Zr(Y) in X1 phase Y₂SiO₅ (atomic position 4e: 0.03, 0.13, 0.23) was studied in r²SCAN with HSE06 band edges, where its luminescence band width at room temperature for capture of a hole by the defect with charge 0 equals 0.71 eV. Within r²SCAN+rVV10 with HSE06 band edges, Sn on Sb's site in InSb2S4Cl (space group C2/m) (site 4i at 0.45 0 0.22) (remark: further charges may be stable) is found to have an emission bandwidth at room temperature for electron capture by a center of charge 0 of 0.39 eV. Substitutional vanadium on the Mg site in Rb₂Mg₅As₄ (space group Cmcm) (8f site, fractional coordinates 0, 0.36, 0.61) was studied in r²SCAN+rVV10 with HSE06 band edges, where its emission bandwidth at room temperature for electron capture by a center of charge +1 equals 0.29 eV. Hf(Ac) in Cs₂Ac₂ZrSe₆ (space group C2/m) was studied in r²SCAN+rVV10 with HSE06 band edges (remark: further charges may be stable), where its luminescence band width at room temperature for capture of a hole by the defect with charge 0 equals 0.30 eV. Within r²SCAN+rVV10 with HSE06 band edges, Zr on La's site in LaSbS2Br2 (space group P21/c) (site 4e at 0.38 0.62 0.26) is found to have a luminescence band width at room temperature for capture of a hole by the defect with charge 0 of 0.35 eV. Interstitial Hf in Hf2ON2 (space group I4/mmm) was studied in r²SCAN with HSE06 band edges (remark: further charges may be stable), where its emission bandwidth at room temperature for electron capture by a center of charge +3 equals 0.45 eV. Within r²SCAN+rVV10 with HSE06 band edges, As on Se's site in rock-salt CaSe (space group Fm-3m) is found to have an emission bandwidth at room temperature for electron capture by a center of charge 0 of 0.37 eV. Within DD-RSH-CAM, In on Ta's site in B-Ta2O5 (space group C2/c) (remark: further charges may be stable) is found to have an emission bandwidth at room temperature for electron capture by a center of charge -1 of 0.83 eV.